Calculated properties

- MgCdGe2As4 (No. 82): PET-OMat-S (machine-learned potential) GH 25.81 GPa, modulus of elasticity (Hill average) 66.09 GPa, highest Γ-point phonon frequency of the simulation cell 277.7 cm-1, energy relative to the composition-weighted average of CdGeAs2 and MgGeAs2 in their I-42d forms -0.903 meV/atom, Hill-averaged Poisson ratio 0.280, longitudinal sound velocity vl (polycrystalline) 4.263 km/s
- TaTiV2Si8 (No. 21): PET-OMat-S (machine-learned potential) GH 121.1 GPa, modulus of elasticity (Hill average) 292.6 GPa, highest Γ-point phonon frequency of the simulation cell 451.3 cm-1, energy relative to the composition-weighted average of TiVSi4 and TaVSi4 in their F222 forms -3.171 meV/atom
- Y3C2Br (No. 164): PET-OMat-S (machine-learned potential) GH 47.98 GPa, modulus of elasticity (Hill average) 118.9 GPa, elastic constant C11 168.1 GPa, elastic constant C12 44.81 GPa, elastic constant C13 34.16 GPa, elastic constant C33 128.5 GPa
- HfZrTi2Si8 (No. 8): SevenNet-0 (machine-learned potential) GH 45.62 GPa, modulus of elasticity (Hill average) 122.6 GPa, highest Γ-point phonon frequency of the simulation cell 370.7 cm-1, energy relative to the composition-weighted average of HfTiSi4 and ZrTiSi4 in their Amm2 forms -0.331 meV/atom
- Mg3ZnSi4N8 (No. 1): MACE-MPA-0 (machine-learned potential) GH 104.1 GPa, modulus of elasticity (Hill average) 259.3 GPa, highest Γ-point phonon frequency of the simulation cell 911.4 cm-1, energy relative to the composition-weighted average of ZnSiN2 and MgSiN2 in their Pna21 forms -3.323 meV/atom, Hill-averaged Poisson ratio 0.246, longitudinal sound velocity vl (polycrystalline) 9.415 km/s
- In3GaSb4 (No. 215): DFT-LDA (remark: doubtful) GH 15.89 GPa, modulus of elasticity (Hill average) 42.99 GPa, highest Γ-point phonon frequency of the simulation cell 192.5 cm-1, Hill-averaged Poisson ratio 0.353, calculated Vickers hardness (empirical relation) 2.400 GPa, longitudinal sound velocity vl (polycrystalline) 3.466 km/s
- Al4Sb2AsP (No. 111): PET-OMat-S+D3(BJ) (machine-learned potential) GH 34.24 GPa, modulus of elasticity (Hill average) 87.60 GPa, highest Γ-point phonon frequency of the simulation cell 376.4 cm-1, energy relative to the composition-weighted average of Al4As3P and Al4Sb3P in their P-43m forms 18.14 meV/atom
- Zn3CdSSeTe2 (No. 25): Stillinger-Weber (force field) GH 30.14 GPa, modulus of elasticity (Hill average) 78.84 GPa, highest Γ-point phonon frequency of the simulation cell 408.6 cm-1, energy relative to the composition-weighted average of Cd4SSeTe2 and Zn4SSeTe2 in their Pmm2 forms 10.75 meV/atom, Hill-averaged Poisson ratio 0.308, longitudinal sound velocity vl (polycrystalline) 4.494 km/s
- In2GaAsSb2 (No. 44): MACE-MPA-0 (machine-learned potential) GH 19.72 GPa, modulus of elasticity (Hill average) 51.43 GPa, Hill-averaged Poisson ratio 0.304, calculated Vickers hardness (empirical relation) 2.977 GPa, longitudinal sound velocity vl (polycrystalline) 3.609 km/s, polycrystalline transverse sound velocity 1.915 km/s
- MgCdGa4O8 (F-43m): GFN1-xTB (tight binding) GH 31.08 GPa, modulus of elasticity (Hill average) 83.84 GPa, highest Γ-point phonon frequency of the simulation cell 542.6 cm-1, energy relative to the composition-weighted average of MgGa2O4 and CdGa2O4 in their Fd-3m forms -11.21 meV/atom, Hill-averaged Poisson ratio 0.349, longitudinal sound velocity vl (polycrystalline) 4.902 km/s
- SiGeAs2O (No. 4): MACE-MPA-0 (machine-learned potential) GH 22.86 GPa, modulus of elasticity (Hill average) 54.83 GPa, highest Γ-point phonon frequency of the simulation cell 702.6 cm-1, energy relative to the composition-weighted average of Si2As2O and Ge2As2O in their Cmc21 forms 1.730 meV/atom, Hill-averaged Poisson ratio 0.199, longitudinal sound velocity vl (polycrystalline) 3.872 km/s
- MgZnO2 (No. 65): MACE-MPA-0 (machine-learned potential) GH 29.01 GPa, modulus of elasticity (Hill average) 79.65 GPa, Hill-averaged Poisson ratio 0.373, longitudinal sound velocity vl (polycrystalline) 6.024 km/s, polycrystalline transverse sound velocity 2.713 km/s, θD from elastic constants 389.2 K
- Y6GaC2Pb (No. 123): PET-OMAD-S (machine-learned potential) GH 66.34 GPa, modulus of elasticity (Hill average) 155.0 GPa, elastic constant C11 180.9 GPa, elastic constant C12 26.17 GPa, elastic constant C13 26.41 GPa, elastic constant C33 181.6 GPa
- In2PSb (No. 160): PW91 GH 22.63 GPa, modulus of elasticity (Hill average) 58.17 GPa, elastic constant C11 77.84 GPa, elastic constant C12 29.95 GPa, elastic constant C13 25.75 GPa, elastic constant C33 88.19 GPa
- AgAuCd2Sb2 (No. 160): MACE-MPA-0 (machine-learned potential) GH 9.84 GPa, modulus of elasticity (Hill average) 28.07 GPa, elastic constant C11 76.03 GPa, elastic constant C12 56.22 GPa, elastic constant C13 57.41 GPa, elastic constant C33 72.65 GPa
- Rb3PtO2 (No. 136): DFT (PBE) (remark: doubtful) GH 9.52 GPa, modulus of elasticity (Hill average) 25.56 GPa, elastic constant C11 51.93 GPa, elastic constant C12 35.14 GPa, elastic constant C13 15.13 GPa, elastic constant C33 29.66 GPa